Computed values

[r2SCAN] Mg6RhAu3 (P2_1/m, monoclinic): avg. Bader vol. (Mg) = 6.1 Å3, avg. Bader vol. (Rh) = 36.9 Å3, avg. Bader vol. (Au) = 33.7 Å3
[r2SCAN] Hf2ZrIrAg2Al3 (Amm2, orthorhombic): total DOS at the Fermi energy calculated with SOC = 0.60 per eV per atom
[r2SCAN] KMnTeO6 (P312): valence band effective density of states Nv at 300 K = 7.6e+19 cm^-3, spacing between the uppermost valence band and the next one of like spin = 0.36 eV, absolute VBM↑–VBM↓ separation = 0.58 eV
[r2SCAN] ScAgAuIn (F-43m): mean atomic volume = 19 Å3/atom
[r2SCAN+rVV10 shifted to the HSE06 gap] Cu2Mo(NH3)4(CN)8 (Fdd2): direct absorption edge (α = 1 μm⁻¹) = 2.99 eV, computed excess of the optical onset over the energy gap = 0.02 eV, direct absorption edge (α = 10 μm⁻¹) = 5.55 eV, direct contribution to the absorption coefficient at 589 nm = 0.00 per μm, limiting efficiency of a 0.5-micrometre-thick solar cell based on the direct absorption spectrum = 2.1 %
[r2SCAN+SOC] CsLi2(OH)3 (P2_1/m, monoclinic): spin-orbit-induced spin splitting in the valence band = 0.00 meV, valence-band spin-splitting strength αv = 0.00 eV Å, SOC-induced conduction-band spin splitting = 0.00 meV, SOC-induced spin-splitting parameter α (conduction band) = 0.00 eV Å
[r2SCAN] RbLiNp2S4 (Cmcm, orthorhombic): density-of-states mass of conduction electrons = 1.4 m_0, effective density of states at the conduction band edge at 300 K = 4.3e+19 cm^-3, separation between the lowest conduction band and the next one of the same spin = 0.40 eV, effective hole mass = 3.4 m_0, m*_DOS,h = 4.5 m_0, valence band effective density of states Nv at 300 K = 2.4e+20 cm^-3
[r2SCAN] ZrSnSb (Fddd, orthorhombic): real part of the dielectric function at 633 nm = 4.6, imaginary part of the dielectric constant at a wavelength of 633 nm = 25
[r2SCAN] Ca2Pd6SiB (R-3m, rhombohedral): DOS at the Fermi level = 0.35 per eV per atom
[r2SCAN] Sc3AsN (Cmcm, orthorhombic): unscreened plasma energy of the conduction electrons = 2.47 eV, smallest principal value of unscreened ħω_p = 1.96 eV, position of the lowest plasmon resonance = 16.28 eV, solar absorptance αs (opaque) = 61 %, visible light transmittance of a 10 nm film = 51 %, width of the hyperbolic frequency range = 0.00 eV
[r2SCAN] NiAu2Zn (Fm-3m, cubic): avg. Bader vol. (Ni) = 11.1 Å3, avg. Bader vol. (Au) = 18.5 Å3, avg. Bader vol. (Zn) = 10.5 Å3
[r2SCAN] MgHfB4 (P6/mmm): magnitude of the Hf quadrupole coupling constant = 1110 MHz, frequency of the uppermost Hf NQR line = 238 MHz, Vzz at the B nucleus = 0.80 ×10²¹ V/m², asymmetry parameter η of the B EFG tensor = 0.00, magnitude of the B quadrupole coupling constant = 0.784 MHz, frequency of the uppermost B NQR line = 0.392 MHz